With r2SCAN on r2SCAN+rVV10 geometries, we obtain for a surface Hf atom (bonded to 6 O, and to Cl of the adsorbate; 1.1 Å below the adsorbate-free surface's top heavy atom) beside the adsorbed product of the step O-H* + AlMe2Cl → O-AlMeCl* + CH4 on hydroxylated monoclinic HfO2(001), with 7.6 bridging OH per nm² (coverage 0.95 per nm²) (remark: the product may have lower forms) a Bader charge of Hf (ground state) of 2.63 e and a Bader charge of Hf (with the core hole, counting its charge) of 2.77 e.